Simulation summary

1. AlSiTa [P3₂12]: WC electronic DOS in a window of about ±0.2 eV centered on the Fermi energy 0.428 states/eV per atom
2. GeIr₆Zn₅(010) surface [Cmmm], 6.4 Å thick film: r2SCAN+SOC work function Φ 5.0 eV
3. ordered In₀.₂Ga₀.₈P₀.₂Sb₀.₈ [R3m]: PET-OMat-S (machine-learned potential) E_f -0.1 eV/atom
4. Al₄MgY(101̄0) surface [P3̄m1], 14.3 Å thick film: r2SCAN electronic DOS in a window of about ±0.2 eV centered on the Fermi energy 0.489 states/eV per atom
5. Cu₄IrTa [F4̄3m]: LDA (remark: doubtful: it includes the strain energy of another functional's geometry) E_f -0.2 eV/atom
6. Ga₂Pd₄ScZr [P6̄m2], Ag at the Pd position (AgPd) (next to 3 Ga, 4 Pd, 3 Sc and 1 Zr), 1/16 substitution: HSE06 electronic DOS in a window of about ±0.4 eV centered on the Fermi energy 0.462 states/eV per atom
7. Au₂CoNiSn₈ [I4/mmm]: LDA (remark: doubtful) alloy formation enthalpy from the P4/mmm parent compounds NiAuSn₄ and CoAuSn₄ -1.853 meV/atom
8. Ge₂PtTi₂ [P4/mbm]: HSE06 E_f -0.7 eV/atom
9. Al₂As₃In [Pmn2₁]: GW (G₀W₀@r2SCAN) theoretical minimum direct band gap 1.549 eV
10. N₄Nb₂TaV(112̄0) surface [P6̄m2], 7.2 Å thick film: PBEsol+DMFT theoretical E_gap 0.0 eV
11. TiCoSi [P21/m], (010) surface, 5.5 Å film: r2SCAN (remark: doubtful: it includes the strain energy of another functional's geometry) surface energy 2.8 J/m2
12. quaternary Heusler CoMnRhSn(110) surface, 4.3 Å thick film: PBEsol+DMFT largest screened d-shell local moment in the paramagnetic phase 3.882 Bohr magnetons, largest instantaneous d-shell magnetic moment 3.986 Bohr magnetons
13. CGe₂Si₉ [Cm], neutral Si-site vacancy (VSi) (site 2 of 5), relative to the pure elements, supercell of 48 atoms: LDA (remark: doubtful: it includes the strain energy of another functional's geometry) formation energy E_f 2.7 eV
14. ordered Sn₀.₂Si₀.₈C [P3m1], B at the Si position (BSi) (site 1 of 4), 1/16 substitution: PBEsol+D3(BJ) (remark: doubtful: it includes the strain energy of another functional's geometry) substitutional energy 2.5 eV
15. Sb₅ScSe₆Te₃ [Cm]: PET-OMAD-S+D3(BJ) (machine-learned potential) compression modulus 47 GPa
16. AlNi₄ [Imma]: LDA net spin moment 0.1 μB per atom
17. CuO₆Sn₂Zn [R3]: HSEsol net spin moment 0.1 μB per atom
18. PtSc₂Sn(010) surface [P2₁/m], 8.8 Å thick film: PBEsol surface energy 1.4 J/m2
19. CaGaIrO₆Sr [Cm]: PBEsol electronic DOS in a window of about ±0.4 eV centered on the Fermi energy 0.477 states/eV per atom, degree of spin polarisation around EF -24.53 %, largest local magnetic moment (spin contribution) 0.895 Bohr magnetons, alloy formation enthalpy from the C2/m parent compounds Sr₂IrGaO₆ and Ca₂IrGaO₆ 6.375 meV/atom
20. Cu₂Nb(101̄0) surface [P6₃/mmc], 4.2 Å thick film: r2SCAN+SOC electronic DOS in a window of about ±0.2 eV centered on the Fermi energy 0.625 states/eV per atom
21. Ti3Cu3S8 [R-3m]: PBEsol theoretical E_gap 0.0 eV
22. BaLaTi2N5 [P4/mmm]: r2SCAN+rVV10 electronic DOS in a window of about ±0.4 eV centered on the Fermi energy 0.486 states/eV per atom
23. Br₆SnZr [C2/m], two-dimensional crystal, 2L: MGGAC VBM depth below vacuum 6.7 eV
24. full-Heusler Cu₂InMn, Ti at the Mn position (TiMn), 1/8 substitution: r2SCAN+rVV10 (remark: doubtful) net spin magnetic moment per cell 28.95 Bohr magnetons